Calculated properties

RbCu₂TaSe₄ (rubidium copper tantalum selenide) (space group No. 40) by r2SCAN+rVV10 → Bader volume averaged over Rb sites 29.0 Å3, Bader volume averaged over Cu sites 14.6 Å3, Bader volume averaged over Ta sites 15.0 Å3, Bader volume averaged over Se sites 33.7 Å3
polonium dioxide (space group No. 225) by DFT (r2SCAN) → Bader volume averaged over Po sites 15.0 Å3, Bader volume averaged over O sites 12.8 Å3
intermetallic Ti₄Ta₃Nb₄ (space group No. 12) by DFT (r2SCAN) → Bader volume averaged over Ti sites 12.7 Å3, Bader volume averaged over Ta sites 21.3 Å3, Bader volume averaged over Nb sites 20.0 Å3
ordered In₀.₂₅Ga₀.₇₅Se (space group No. 186) by r2SCAN+rVV10 → Bader volume averaged over In sites 22.6 Å3, Bader volume averaged over Ga sites 17.8 Å3, Bader volume averaged over Se sites 32.4 Å3